Co2EuSi2 in I4/mmm
functional: r2SCAN
states at the Fermi level: 0.68 per eV per atom

Au3Zr2 in P4/nmm
functional: r2SCAN
states at the Fermi level: 0.41 per eV per atom

GaNbRh in P63/mmc
functional: r2SCAN
states at the Fermi level: 0.44 per eV per atom

FNiSb in Pmn21
functional: r2SCAN
states at the Fermi level: 0.22 per eV per atom

La3Sn7 in Cmmm
functional: r2SCAN
states at the Fermi level: 0.45 per eV per atom

In4Y3 in R-3
functional: r2SCAN
states at the Fermi level: 0.67 per eV per atom

AsRh6Zn5 in Immm
functional: r2SCAN
states at the Fermi level: 0.29 per eV per atom

AlNb14Ti in P4/mmm
functional: r2SCAN
states at the Fermi level: 1.29 per eV per atom